Computed values

Formula  Symmetry  experimental value  Method  Result
MgReH8  C2/m  -  PBEsol  calculated minimum vertical gap between the valence and conduction bands 3.22 eV
SrAlSbTe4  Imma, orthorhombic  -  r²SCAN  calculated minimum vertical gap between the valence and conduction bands 0.37 eV
Ba2OCl2  Ibam, orthorhombic  -  HSE06  calculated minimum vertical gap between the valence and conduction bands 4.69 eV
potassium copper selenide KCuSe  P6_3/mmc, hexagonal  -  r²SCANh  calculated minimum vertical gap between the valence and conduction bands 1.26 eV; mass per unit volume 4.18 g/cm^3; formation energy with respect to competing phases -12 meV per atom
CuNi2(HPO4)2(OH)2  P21/c  -  HSE06  calculated minimum vertical gap between the valence and conduction bands 4.27 eV
LaBi3O2Se4  R3m, rhombohedral  -  HSE06+D3  calculated minimum vertical gap between the valence and conduction bands 1.26 eV; mass per unit volume 7.95 g/cm^3
Ba2O(O2)  P-6m2, hexagonal  -  HSE06  calculated minimum vertical gap between the valence and conduction bands 3.13 eV
SrCaCr2O4  P4/mmm  -  HSE06  calculated minimum vertical gap between the valence and conduction bands 2.53 eV
As2Te9Cl4  C2, monoclinic  -  HSE06  calculated minimum vertical gap between the valence and conduction bands 1.36 eV
rubidium aluminum oxide Rb3AlO3  C2/m, monoclinic  -  HSE06  calculated minimum vertical gap between the valence and conduction bands 4.41 eV
LuOF  P2_1/c, monoclinic  -  HSE06  calculated minimum vertical gap between the valence and conduction bands 6.48 eV; mass per unit volume 8.63 g/cm^3
TlPd2Se3  P-3m1  -  HSE06  calculated minimum vertical gap between the valence and conduction bands 0.43 eV
intermetallic CsNaSn2  P2_1/c, monoclinic  -  HSE06  calculated minimum vertical gap between the valence and conduction bands 1.27 eV
rubidium cobalt fluoride Rb4Co3F12  C2/m, monoclinic  -  r²SCAN+U  calculated minimum vertical gap between the valence and conduction bands 2.33 eV
lithium beryllium nitride LiBeN  P2_1/c, monoclinic  -  HSE06  calculated minimum vertical gap between the valence and conduction bands 4.17 eV
Rb2Mn3SnAs4  C222  -  HSE06  calculated minimum vertical gap between the valence and conduction bands 0.76 eV
zinc iron molybdenum oxide ZnFeMoO4  Imma, orthorhombic  -  r²SCAN+U  calculated minimum vertical gap between the valence and conduction bands 1.41 eV
magnesium beryllium fluoride MgBeF4  I-4, tetragonal  -  HSE06  calculated minimum vertical gap between the valence and conduction bands 9.06 eV; mass per unit volume 1.56 g/cm^3; formation energy with respect to competing phases 62 meV per atom
BiAsO4  I41/a  density 7.64 g/cm³ (tetrarooseveltite, scheelite type, from X-ray cell)  r²SCANh  calculated minimum vertical gap between the valence and conduction bands 4.53 eV; mass per unit volume 7.67 g/cm^3
Hg3IBr5  Cc, monoclinic  -  HSE06  calculated minimum vertical gap between the valence and conduction bands 3.05 eV
potassium rhodium fluoride KRhF4  C2/c, monoclinic  -  HSE06  calculated minimum vertical gap between the valence and conduction bands 3.21 eV
cesium yttrium selenide CsYSe2  P6_3/mmc, hexagonal  -  PBE  calculated minimum vertical gap between the valence and conduction bands 2.61 eV
scandium niobium nitride ScNbN2  P6_3/mmc, hexagonal  -  r²SCAN  calculated minimum vertical gap between the valence and conduction bands 0.06 eV
InSnTe  R-3m  -  HSE06  calculated minimum vertical gap between the valence and conduction bands 0.33 eV